Compound & System & Functional & Remark & ΔE$_{B}$(O 1s, initial state) with respect to the pristine-film O average [eV] & Initial-state chemical shift of the O 1s XPS binding energy from the same atom's defect-free value [eV] \\
\hline
a-InGaZnO (In:Ga:Zn = 1:2:1) & O atom (bonded to 1 In, 1 Ga and 1 Zn; 2.86 Å from the defect) at interstitial H (charge -1; as H on metal; nearest metals Ga at 1.7 Å, In at 2.1 Å, Zn at 3.5 Å, Ga at 3.6 Å and Ga at 3.8 Å) & r2SCAN & not checked against measurements; a learned potential made the glass; usually not the lowest form at this charge; includes a lasting rearrangement of the glass; without the cell's charged background, about 0.2 eV higher per unit of positive charge; with the core hole its sign may differ & -0.45 & -0.67 \\
amorphous In-Ga-Zn oxide (In:Ga:Zn = 2:1:2) & O atom (bonded to 2 In, 1 Ga and 1 Zn; 3.06 Å from the defect) at an O vacancy holding one H (charge +1; as H on metal; the missing O was bonded to 1 In and 3 Zn; nearest metals Zn at 1.9 Å, Zn at 2.3 Å, Zn at 2.5 Å, In at 2.8 Å and Zn at 3.8 Å) & r2SCAN & not checked against measurements; a learned potential made the glass; without the cell's charged background, about 0.2 eV higher per unit of positive charge; with the core hole its sign may differ & -0.29 & -0.06 \\
non-crystalline In-Zn oxide of metal composition In:Zn = 1:2 & O atom (bonded to 1 In and 2 Zn; to 2 In and 2 Zn without the defect; 2.53 Å from the defect) at an O vacancy with two H 4.3 Å away (charge 0; as two H on metals; the missing O was bonded to 4 In; the metals nearest to the vacant site are In at 2.2 Å, In at 2.7 Å, In at 2.7 Å, In at 2.9 Å and Zn at 3.0 Å) & r2SCAN & not checked against measurements; a learned potential made the glass; includes a lasting rearrangement of the glass; with the core hole its sign may differ & -0.39 & -0.43 \\
amorphous Ga-Zn oxide (Ga:Zn = 1:2) & O atom (bonded to 1 Ga and 3 Zn; 2.61 Å from the defect) at interstitial H (charge +1; as a hydroxyl; nearest metals Ga at 2.4 Å, Zn at 2.5 Å, Zn at 2.5 Å, Zn at 2.7 Å and Zn at 2.7 Å) & r2SCAN & not checked against measurements; a learned potential made the glass; includes a lasting rearrangement of the glass; without the cell's charged background, about 0.2 eV higher per unit of positive charge; with the core hole its sign may differ & 0.35 & 0.13 \\
non-crystalline Ga-Zn oxide of metal composition Ga:Zn = 2:1 & O atom (bonded to 1 Ga and 2 Zn; 3.52 Å from the defect) at an O vacancy with one H 3.0 Å away (charge -1; as H on metal; the missing O was bonded to 2 Ga and 2 Zn; the metals nearest to the vacant site are Ga at 1.1 Å, Ga at 1.7 Å, Zn at 2.5 Å, Ga at 3.2 Å and Zn at 3.4 Å) & r2SCAN & not checked against measurements; a learned potential made the glass; metals trap two of the electrons; includes a lasting rearrangement of the glass; without the cell's charged background, about 0.2 eV higher per unit of positive charge; with the core hole its sign may differ & 0.20 & 0.20 \\
non-crystalline In-Ga oxide of metal composition In:Ga = 2:1 & O atom (bonded to 4 In; 3.61 Å from the defect) at an O vacancy holding one H (charge -1; as H on metal; the missing O was bonded to 1 In and 2 Ga; nearest metals In at 1.5 Å, Ga at 2.1 Å, Ga at 2.1 Å, In at 3.2 Å and Ga at 3.4 Å) & r2SCAN & not checked against measurements; a learned potential made the glass; the structure isn't a minimum in HSE06; it may ionize in a larger cell; metals trap two of the electrons, and in HSE06 such forms are almost never as stable as charge +1; without the cell's charged background, about 0.2 eV higher per unit of positive charge; with the core hole its sign may differ & 0.27 & -0.14 \\
amorphous In-Zn oxide (In:Zn = 2:1) & O atom (bonded to 3 In and 1 Zn; 3.37 Å from the defect) at an O vacancy holding one H (charge +1; as H on metal; the missing O was bonded to 2 In and 2 Zn; nearest metals Zn at 1.8 Å, Zn at 2.0 Å, In at 2.1 Å, In at 3.0 Å and In at 3.7 Å) & r2SCAN & not checked against measurements; a learned potential made the glass; includes a lasting rearrangement of the glass; without the cell's charged background, about 0.2 eV higher per unit of positive charge; with the core hole its sign may differ & 0.39 & 0.05 \\
non-crystalline Ga-Zn oxide of metal composition Ga:Zn = 1:1 & O atom (bonded to 1 Ga and 3 Zn; 3.36 Å from the defect) at interstitial H (charge -1; as a hydroxyl; nearest metals Ga at 2.5 Å, Zn at 2.6 Å, Zn at 2.8 Å, Zn at 2.8 Å and Ga at 3.1 Å) & r2SCAN & not checked against measurements; a learned potential made the glass; metals trap two of the electrons; includes a lasting rearrangement of the glass; without the cell's charged background, about 0.2 eV higher per unit of positive charge; with the core hole its sign may differ & -0.13 & -0.73 \\
amorphous form of Ga$_{2}$O$_{3}$ & O atom (bonded to 3 Ga; 3.97 Å from the defect) at an O vacancy holding one H (charge +1; as H on metal; the missing O was bonded to 3 Ga; nearest metals Ga at 1.7 Å, Ga at 1.9 Å, Ga at 2.3 Å, Ga at 3.0 Å and Ga at 3.7 Å) & r2SCAN & not checked against measurements; a learned potential made the glass; without the cell's charged background, about 0.2 eV higher per unit of positive charge; with the core hole its sign may differ & 0.46 & 0.09 \\
a-InGaZnO (In:Ga:Zn = 2:3:1) & O atom (bonded to 2 In and 1 Ga; 3.71 Å from the defect) at interstitial H (charge +1; as a hydroxyl; nearest metals Ga at 2.4 Å, In at 2.5 Å, Ga at 2.5 Å, Ga at 2.8 Å and Ga at 3.0 Å) & r2SCAN & not checked against measurements; a learned potential made the glass; includes a lasting rearrangement of the glass; without the cell's charged background, about 0.2 eV higher per unit of positive charge; with the core hole its sign may differ & 0.08 & 0.35 \\
amorphous In-Ga oxide (In:Ga = 1:1) & O atom (of a hydroxyl; neighbours Ga at 1.90 Å (which has 5 O), In at 2.08 Å (5 O); H at 0.966 Å; 0.97 Å from the defect) at interstitial H (charge +1; as a hydroxyl; nearest metals In at 2.5 Å, Ga at 2.5 Å, Ga at 2.7 Å, Ga at 3.1 Å and Ga at 3.1 Å) & r2SCAN & not checked against measurements; a learned potential made the glass; includes a lasting rearrangement of the glass; without the cell's charged background, about 0.2 eV higher per unit of positive charge; with the core hole its sign may differ & 0.90 & 0.71 \\
non-crystalline In-Ga oxide of metal composition In:Ga = 1:2 & O atom (bonded to 1 In and 2 Ga; 2.40 Å from the defect) at interstitial H (charge +1; as a hydroxyl; nearest metals Ga at 2.5 Å, In at 2.6 Å, Ga at 2.6 Å, In at 2.7 Å and In at 2.9 Å) & r2SCAN & not checked against measurements; a learned potential made the glass; without the cell's charged background, about 0.2 eV higher per unit of positive charge; with the core hole its sign may differ & -0.08 & 0.15 \\
InGaZnO$_{4}$ (amorphous, quench rate = 270 K/ps) & O atom (bonded to 1 In, 1 Ga and 2 Zn; 3.13 Å from the defect) at an O vacancy with one H 4.0 Å away (charge +1; as H on metal; the missing O was bonded to 1 In and 2 Zn; the metals nearest to the vacant site are Zn at 1.8 Å, In at 2.2 Å, Zn at 2.3 Å, In at 2.8 Å and Ga at 3.1 Å) & r2SCAN & not checked against measurements; a learned potential made the glass; includes a lasting rearrangement of the glass; without the cell's charged background, about 0.2 eV higher per unit of positive charge; with the core hole its sign may differ & -0.23 & -0.26 \\
a-InGaZnO (In:Ga:Zn = 2:1:3) & O atom (bonded to 1 In, 1 Ga and 1 Zn; 3.09 Å from the defect) at an O vacancy holding one H (charge +1; as H on metal; the missing O was bonded to 1 Ga and 3 Zn; nearest metals Zn at 1.8 Å, Zn at 2.0 Å, Zn at 2.3 Å, Ga at 2.9 Å and Zn at 3.4 Å) & r2SCAN & not checked against measurements; a learned potential made the glass; without the cell's charged background, about 0.2 eV higher per unit of positive charge; with the core hole its sign may differ & 0.07 & -0.03 \\
a-InGaZnO (In:Ga:Zn = 3:2:1) & O atom (bonded to 3 In and 1 Ga; to 2 In and 1 Ga without the defect; 2.51 Å from the defect) at an O vacancy with one H 6.8 Å away (charge +1; as H on metal; the missing O was bonded to 2 In, 1 Ga and 1 Zn; the metals nearest to the vacant site are Zn at 1.9 Å, In at 1.9 Å, Ga at 2.3 Å, In at 2.5 Å and In at 3.4 Å) & r2SCAN & not checked against measurements; a learned potential made the glass; includes a lasting rearrangement of the glass; without the cell's charged background, about 0.2 eV higher per unit of positive charge; with the core hole its sign may differ & -0.05 & 0.22 \\
amorphous In-Ga-Zn oxide (In:Ga:Zn = 10:1:1) & O atom (bonded to 3 In and 1 Ga; 3.13 Å from the defect) at interstitial H (charge -1; as H on metal; nearest metals In at 1.9 Å, In at 2.2 Å, Ga at 2.9 Å, Zn at 2.9 Å and In at 3.1 Å) & r2SCAN & not checked against measurements; a learned potential made the glass; usually not the lowest form at this charge; without the cell's charged background, about 0.2 eV higher per unit of positive charge; with the core hole its sign may differ & 0.21 & 0.07 \\
amorphous In-Ga-Zn oxide (In:Ga:Zn = 3:1:1) & O atom (bonded to 1 In, 1 Ga and 1 Zn; 2.37 Å from the defect) at an O vacancy (charge 0; the missing O was bonded to 1 In and 2 Ga; nearest metals In at 1.4 Å, Ga at 1.8 Å, Ga at 2.3 Å, In at 3.5 Å and In at 3.5 Å) & r2SCAN & not checked against measurements; a learned potential made the glass; it may ionize in a larger cell; with the core hole its sign may differ & -0.49 & 0.49 \\
amorphous In-Ga-Zn oxide (In:Ga:Zn = 2:1:1) & O atom (bonded to 1 In, 2 Ga and 1 Zn; 3.15 Å from the defect) at interstitial H (charge -1; as H on metal; nearest metals In at 1.8 Å, In at 2.1 Å, In at 2.8 Å, Ga at 3.1 Å and In at 3.2 Å) & r2SCAN & not checked against measurements; a learned potential made the glass; usually not the lowest form at this charge; without the cell's charged background, about 0.2 eV higher per unit of positive charge; with the core hole its sign may differ & 0.54 & -0.08 \\
non-crystalline Ga-Zn oxide of metal composition Ga:Zn = 5:1 & O atom (bonded to 2 Ga and 1 Zn; 2.94 Å from the defect) at an O vacancy holding one H (charge +1; as H on metal; the missing O was bonded to 3 Ga; nearest metals Ga at 1.8 Å, Ga at 2.1 Å, Ga at 2.9 Å, Ga at 3.1 Å and Ga at 3.7 Å) & r2SCAN & not checked against measurements; a learned potential made the glass; includes a lasting rearrangement of the glass; without the cell's charged background, about 0.2 eV higher per unit of positive charge; with the core hole its sign may differ & -0.19 & -0.48 \\
non-crystalline In-Ga oxide of metal composition In:Ga = 1:5 & O atom (neighbours Ga at 1.79 Å (which has 4 O), Ga at 1.84 Å (4 O), Ga at 1.95 Å (6 O); 3.03 Å from the defect) at an O vacancy holding one H (charge +1; as H on metal; the missing O was bonded to 4 Ga; nearest metals Ga at 1.9 Å, Ga at 2.1 Å, Ga at 2.5 Å, Ga at 2.7 Å and Ga at 3.0 Å) & r2SCAN & not checked against measurements; a learned potential made the glass; the structure isn't a minimum in HSE06; includes a lasting rearrangement of the glass; without the cell's charged background, about 0.2 eV higher per unit of positive charge; with the core hole its sign may differ & -0.24 & -0.40 \\
non-crystalline In-Zn oxide of metal composition In:Zn = 5:1 & O atom (bonded to 4 In; 3.02 Å from the defect) at an O vacancy (charge 0; the missing O was bonded to 2 In and 1 Zn; nearest metals In at 1.2 Å, In at 2.1 Å, Zn at 2.2 Å, Zn at 3.1 Å and In at 3.4 Å) & r2SCAN & not checked against measurements; a learned potential made the glass; with the core hole its sign may differ & 0.57 & 0.01 \\
a-InGaZnO (In:Ga:Zn = 4:1:1) & O atom (bonded to 1 In, 1 Ga and 2 Zn; 3.78 Å from the defect) at interstitial H (charge -1; as H on metal; nearest metals Ga at 1.6 Å, Zn at 1.8 Å, In at 2.5 Å, Zn at 2.7 Å and Ga at 3.1 Å) & r2SCAN & not checked against measurements; a learned potential made the glass; usually not the lowest form at this charge; includes a lasting rearrangement of the glass; without the cell's charged background, about 0.2 eV higher per unit of positive charge; with the core hole its sign may differ & 0.31 & 0.04 \\
a-InGaZnO (In:Ga:Zn = 1:1:4) & O atom (bonded to 1 In and 3 Zn; 3.39 Å from the defect) at an O vacancy (charge +2; the missing O was bonded to 4 Zn; nearest metals Zn at 1.9 Å, Zn at 2.0 Å, Zn at 2.2 Å, Zn at 2.5 Å and Zn at 3.4 Å) & r2SCAN & not checked against measurements; a learned potential made the glass; includes a lasting rearrangement of the glass; without the cell's charged background, about 0.2 eV higher per unit of positive charge; with the core hole its sign may differ & 0.20 & 0.31 \\
amorphous In-Ga-Zn oxide (In:Ga:Zn = 1:4:1) & O atom (bonded to 2 In and 1 Ga; to 2 In, 1 Ga and 1 Zn without the defect; 2.51 Å from the defect) at an O vacancy (charge +2; the missing O was bonded to 1 In and 3 Ga; nearest metals Ga at 2.1 Å, Ga at 2.2 Å, Ga at 2.3 Å, In at 2.5 Å and Ga at 3.1 Å) & r2SCAN & not checked against measurements; a learned potential made the glass; includes a lasting rearrangement of the glass; without the cell's charged background, about 0.2 eV higher per unit of positive charge; with the core hole its sign may differ & 0.62 & 0.27 \\